- baddeleyite-type hafnium dioxide, B interstitial, charge -2, spin 1/2, about C1 symmetry, nucleus: O with 1 B at 1.48 Å and 3 Hf at 2.08 to 2.24 Å, 1.48 Å from the atom with the most spin: r2SCAN on HSE06 geometries (remark: this charge is never the stable one; in a test radical the isotropic part was over 25% off the all-electron value) isotropic hyperfine parameter a for ¹⁷O -21.5 MHz, anisotropic ¹⁷O hyperfine coupling constant b (A∥ = a + 2b) -13.0 MHz
- HfO₂/SiO₂ bilayer on (001) silicon, Si dangling bond (backed by three Si) (charge 0; spin moment 1 μB; 0.6 Å into the Si from the Si/SiO2 interface at the channel's upper face; nearest its centre are Si at 0.0 Å, Si at 2.3 Å and Si at 2.4 Å) in a stack: PBEsol on HSE06 geometries (remark: atoms' shifts narrowly missed their lab check; one small model of the interface) defect-induced initial-state ΔE_B(Si 2p) for one atom at a distance of 3.7 Å from the defect center 0.01 eV, defect-induced initial-state ΔE_B(Si 2p) for one atom at a distance of 3.8 Å from the defect center 0.00 eV, defect-induced initial-state ΔE_B(Si 2p) for one atom at a distance of 3.9 Å from the defect center 0.02 eV, defect-induced initial-state ΔE_B(O 1s) for one atom at a distance of 4.0 Å from the defect center 0.01 eV, initial-state ΔBE(Si 2p) due to the defect (avg. of 4 atoms, 4.1 Å from defect center) 0.01 eV, defect-induced initial-state ΔE_B(O 1s) for one atom at a distance of 4.1 Å from the defect center 0.00 eV
- the gas-phase dissociative electron attachment e⁻ + ZnEt(NiPr2) → ZnEt + NiPr2⁻: PBE0-D3(BJ)//ωB97X-D3(BJ) (remark: not checked against measurements) thermochemical threshold at 0 K 2.26 eV
- SrPtIn₂ in No. 63, r²SCAN geometry, a < c < b setting: r2SCAN + Boltzmann transport with a constant relaxation time (remark: this method missed its lab check on Hall coefficients for a constant mean free path) ordinary R_H (B ∥ a, B → 0, 295 K) -4.68 ×10⁻¹⁰ m³/C, ordinary R_H (B ∥ b, B → 0, 295 K) 2.68 ×10⁻¹⁰ m³/C, low-field ordinary Hall coeff. (295 K, B ∥ c, n-type negative) -0.127 ×10⁻¹⁰ m³/C, ordinary Hall effect (OHE) coefficient averaged over orientations at 295 K (weak field, negative for electrons) -0.711 ×10⁻¹⁰ m³/C
- O vacancy in amorphous In–Ga–Zn–O with a cation ratio In:Ga:Zn of 2:1:3, realization no. 7 of the 162-atom cell, electron chemical potential at the CBM, atomic reference ½O₂: DFT-HSE06 (remark: a learned potential made the glass; not checked against measurements) formation energy of the most favorable site in the +2 charge state 2.18 eV, formation energy of the most favorable site in the 0 charge state 2.60 eV
- Cu in Fm-3m, free-standing 0.83 nm thick (111) film, 4 atomic layers: DFT-r2SCAN electronic density of states at the Fermi energy, N(E_F) 0.313 states/(eV atom)
- RuAl (ruthenium aluminide) in No. 221, Cu atom occupying a Ru lattice site: DFT-r2SCAN relaxation volume in a 216-site supercell -0.8 Å³, distance from the point-defect atom to the closest aluminum atom 2.64 angstrom, QTAIM charge of the Cu defect atom -0.71 e
- breaking of the Si-N bond in a cluster model of SiCN, Si(NH₂)₃-NHSi(CH₃)₃, on reaction with H₃PO₄ in the aqueous phase, associative alternative to the lowest reaction path identified, at 1 M etchant with 3 more explicit waters: ωB97M-V/C-PCM//B3LYP-D4 (remark: this method missed its lab check; ωB97M-V's Si-N barriers are far below those from measured etch rates) effective activation Gibbs energy at 25 °C (maximum rise above the lowest preceding minimum, reactants included) 47.4 kJ/mol